crystal, case, functional, remark, result
clean W(110), "(cyclopentadienyl)tris(dimethylamido)hafnium adsorbed on a full inhibitor layer of octylphosphonic acid (bound by OctPO3H2 → PC8H18O3* + ½ H2; 5.4 per nm²), slab cell with a surface area of 1.48 nm²", rev-vdW-DF2//r²SCAN+rVV10, not checked against measurements, non-dissociative adsorption energy (negative if bound) -0.59 eV
hydroxylated α-cristobalite SiO2(101) (4.9 single silanols/nm²), "reaction O-H* + MoCl5 → O-MoCl4* + HCl at a full inhibitor layer of (dimethylamino)trimethylsilane (bound by SiMe3(NMe2) + H* → SiC3H9* + C2H7N; 2.5 per nm²), less one molecule per cell,, at a gas pressure of 10 Pa, in a 1.63 nm² simulation cell", transition-state theory on HSE06-D3(BJ)//r²SCAN+rVV10, not checked against measurements; an unconfirmed saddle; with estimated vibrations, Arrhenius activation energy of the reaction from the adsorbed state at 400 °C 0.49 eV; log10 of the rate constant from the adsorbed state in s⁻¹ at 400 °C 7.1; common logarithm of the rate coefficient for the reverse process (per second) at 400 °C 10.2; log10 γ (γ = reaction probability per collision) at 400 °C -3.7
amorphous MoO3 with 4.1 OH per nm² (a model of molybdenum's native oxide), "reaction O-[C4H12NSi]* + MoCl5 → O-MoCl4* + [C4H12NSi]Cl at a full inhibitor layer of bis(dimethylamino)dimethylsilane (bound by SiMe2(NMe2)2 + H* → SiC4H12N* + C2H7N; 2.0 per nm²), less one molecule per cell,, 1.46 nm² cell", HSE06-D3(BJ)//r²SCAN+rVV10, not checked against measurements; an unconfirmed saddle; one patch of a glass that a learned potential made, ΔETS (vs. separated reactants) 0.23 eV; ΔE‡ (from the adsorbed state) 1.66 eV
bare Cu(111), "reaction Mo(NtBu)2(NMe2)2 → C12H29MoN4* + H* (by C-H scission; Mo(NtBu)2(NMe2)2 = bis(tert-butylimido)bis(dimethylamido)molybdenum), 1.48 nm² cell, gas at 10 Pa", transition-state theory on rev-vdW-DF2//r²SCAN+rVV10, this method missed its lab check on sticking probabilities; assumes that the H is carried off, "log₁₀ of the net reaction rate per surface site (s⁻¹) at 150 °C, side reactions ignored -1.5; log₁₀ of the net reaction rate per surface site (s⁻¹) at 250 °C, side reactions ignored -2.1; log₁₀ of the net reaction rate per surface site (s⁻¹) at 350 °C, side reactions ignored -2.5; log₁₀ of the net reaction rate per surface site (s⁻¹) at 450 °C, side reactions ignored -2.8"
Ru(0001) surface covered by disordered RuO2 with 3.8 OH/nm² (Ru native-oxide model), "reaction C2H3O2* + H2 → AcOH + H* at a full inhibitor layer of acetic acid (bound by AcOH + OH* → C2H3O2* + H2O; 3.8 per nm²), at a gas pressure of 10 Pa, in a 1.57 nm² simulation cell", transition-state theory on optB88-vdW//r²SCAN+rVV10, r2SCAN+rVV10 missed its lab check on layers' densities and losses; its electronic state is in doubt; one patch of a glass that a learned potential made; the loss may only thin the layer, "log₁₀ of the net reaction rate per surface site (s⁻¹) at 150 °C, side reactions ignored -8.9; log₁₀ of the net reaction rate per surface site (s⁻¹) at 250 °C, side reactions ignored -5.8; log₁₀ of the net reaction rate per surface site (s⁻¹) at 350 °C, side reactions ignored -4.0; log₁₀ of the net reaction rate per surface site (s⁻¹) at 450 °C, side reactions ignored -3.0"
bare TiN(100) slab, "reaction Ru(chd)(CO)3 → C9H7O3Ru* + H* (by C-H scission, on the surface's metal atoms; Ru(chd)(CO)3 = tricarbonyl(1,3-cyclohexadiene)ruthenium) at a full inhibitor layer of ethanol (bound by EtOH → C2H5O* + ½ H2; 6.7 per nm²), at a gas pressure of 10 Pa, in a 1.78 nm² simulation cell", transition-state theory on optB88-vdW//r²SCAN+rVV10, "not checked against measurements; from a constrained structure, not a true saddle; with estimated vibrations", log10 γ (γ = reaction probability per collision) at 250 °C -35.1
amorphous HfO2 film surface with an areal OH density of 6.7/nm², "H2O adsorbed on a full inhibitor layer of butanoic acid (bound by nPrCOOH + OH* → C4H7O2* + H2O; 5.0 per nm²), slab cell with a surface area of 1.19 nm²", transition-state theory on r²SCAN+rVV10, this method missed its lab check on layers' densities and losses; one patch of a glass that a learned potential made, Arrhenius activation energy for molecular desorption (250 °C) 0.78 eV; log10 of the prefactor of molecular desorption in s⁻¹ at 250 °C 16.6; log10 of the molecular desorption rate constant in s⁻¹ at 150 °C 7.3; log10 of the molecular desorption rate constant in s⁻¹ at 250 °C 9.1; log10 of the molecular desorption rate constant in s⁻¹ at 350 °C 10.3; log10 of the molecular desorption rate constant in s⁻¹ at 450 °C 11.1
"germanium (100) surface, 2×1 dimer reconstruction, with one hydrogen atom on each dimer atom", "reaction Ge-H* + SiHCl3 → Ge-SiHCl2* + HCl, slab cell with a surface area of 1.28 nm²", rev-vdW-DF2//r²SCAN+rVV10, not checked against measurements, "ΔE, separated reactants → adsorbed products 0.19 eV; ΔE, separated reactants → separated products 0.36 eV; by-product desorption energy 0.18 eV"
"Si(110), with one H on each top Si atom", "reaction Mo(CO)6 → Mo(CO)5* + CO, 1.25 nm² cell", ωB97M-V//r²SCAN+rVV10, not checked against measurements, "ΔE, separated reactants → adsorbed products 0.25 eV; ΔE, separated reactants → separated products 0.36 eV; by-product desorption energy 0.11 eV"
clean Ru(0001), "reaction Ru(acac)3 → Ru(acac)2* + acac* (Ru(acac)3 = tris(acetylacetonato)ruthenium) at a full inhibitor layer of bis(dimethylamino)dimethylsilane (bound by SiMe2(NMe2)2 → SiC6H17N2* + ½ H2; 1.9 per nm²), slab cell with a surface area of 1.57 nm²", optB88-vdW//r²SCAN+rVV10, "not checked against measurements; a structure isn't fully relaxed; a surface atom is drawn up, over an unknown barrier; from a constrained structure, not a true saddle", "ΔETS (vs. separated reactants) 4.13 eV; ΔE‡ (from the adsorbed state) 5.55 eV; transition-state destabilization by the inhibitor (positive if raised), inhibited minus uninhibited surface at their respective best sites 7.04 eV"
amorphous Si3N4 surface with 4.3 NH2 nm⁻² and 4.3 NH nm⁻², "reaction C2H2N3* + H2O → triazole + OH* at a full inhibitor layer of 1,2,4-triazole (bound by triazole + NH2* → C2H2N3* + NH3; 3.4 per nm²), at a gas pressure of 10 Pa, in a 1.16 nm² simulation cell", transition-state theory on optB88-vdW//r²SCAN+rVV10, r2SCAN+rVV10 missed its lab check on layers' densities and losses; a higher saddle may lie on the way; a lower path may exist; its edge-sharing tetrahedra may be unusually reactive; one patch of a glass that a learned potential made; the slab has a lower form, Arrhenius activation energy of the reaction from the adsorbed state at 250 °C 2.21 eV; log10 of the rate constant from the adsorbed state in s⁻¹ at 250 °C -9.3; common logarithm of the rate coefficient for the reverse process (per second) at 250 °C -15.3; log10 γ (γ = reaction probability per collision) at 250 °C -19.6
"bare cubic TaN(100), distorted", "inhibitor layer of trimethoxy(propyl)silane (bound by Si(nPr)(OMe)3 → SiC6H15O3* + ½ H2), slab cell with a surface area of 1.54 nm²", rev-vdW-DF2//r²SCAN+rVV10, r2SCAN+rVV10 missed its lab check on layers' densities and losses; its electronic state is in doubt, "saturated surface coverage, with filling stopped when sites run out or the energy gain per further molecule is more than 1.8 eV below that of the first 1.3 molecules per nm²"
a-WO3 with 4.1 OH/nm² (W native oxide model), "reaction C5H13O3Si* + H* → C5H14O3Si at a full inhibitor layer of trimethoxy(propyl)silane (bound by Si(nPr)(OMe)3 + H* → SiC5H13O2* + CH4O; 2.0 per nm²), slab cell with a surface area of 1.46 nm²", HSE06-D3(BJ)//r²SCAN+rVV10, r2SCAN+rVV10 missed its lab check on layers' densities and losses; one patch of a glass that a learned potential made; other bonds change too; the reference surface relaxed to a lower form, "overall reaction energy to the desorbed, non-interacting products 2.22 eV; by-product desorption energy 1.74 eV"
clean Mo(110), "reaction MoO2Cl2 → MoO2Cl2* (between the inhibitors) at a full inhibitor layer of CF3C2H4SH (bound by CF3C2H4SH → C3H4SF3* + ½ H2; 5.9 per nm²), less one molecule per cell,, at a gas pressure of 10 Pa, in a 1.54 nm² simulation cell", transition-state theory on rev-vdW-DF2//r²SCAN+rVV10, "not checked against measurements; from a constrained structure, not a true saddle; the reference layer relaxed to a lower form; the top may be a constrained point on the way into the layer; with estimated vibrations", Arrhenius activation energy of the reaction from the adsorbed state at 400 °C 0.79 eV; log10 of the rate constant from the adsorbed state in s⁻¹ at 400 °C 6.2; common logarithm of the rate coefficient for the reverse process (per second) at 400 °C -8.6; log10 γ (γ = reaction probability per collision) at 400 °C -8.9
"hydroxylated hexagonal La2O3(0001), with 10.0 OH per nm²", "HfCl4 adsorbed on a full inhibitor layer of butanethiol (bound by BuSH + OH* → C4H9S* + H2O; 5.8 per nm²), less one molecule per cell,, 1.20 nm² cell", r²SCAN+rVV10, "the slab has a lower form; the surface has many forms, and lower ones may exist", shortest distance from the molecule's Hf to an inhibitor's H 3.16 angstrom; elevation of the precursor's Hf above the highest non-hydrogen atom of the undisturbed layer 0.7 angstrom; net Bader charge on the adsorbed molecule 0.01 e
"amorphous Ta2O5 at an OH density of 4.7 nm⁻², with the O-Ru(C5H5)(CO)2* product of RuCpEt(CO)2 + O-H* → O-Ru(C5H5)(CO)2* + C2H6", "reaction Ru(C5H5)(CO)2* + H2 → RuH(C5H5)(CO)2* + H* (with that H on an atom that held the fragment, and then RuC7H6O2 leaves to the gas), slab cell with a surface area of 1.27 nm²", rev-vdW-DF2//r²SCAN+rVV10, not checked against measurements; one patch of a glass that a learned potential made; the slab has a lower form, "ΔE‡ (from the adsorbed state) 1.27 eV; ΔETS (vs. separated reactants) 1.20 eV; ΔE, separated reactants → adsorbed products -0.47 eV; ΔE, separated reactants → separated products 0.43 eV; by-product desorption energy 0.89 eV"